Q: What does DFT-HSE06 give for the In–F complex (In<sub>Hf</sub>–F<sub>O</sub>) in baddeleyite-type hafnium oxide (O site with 3 Hf ligands, mean bond length 2.08 Å, net spin moment 1 μB when the charge is -1 and 0 μB when it is -2) (remark: one charge is never the lowest (negative U); it has rearranged away from the named sites; such energies were too low in their lab check)?
A: The vertical photoionization energy (electron release from charge -2) is 3.37 eV.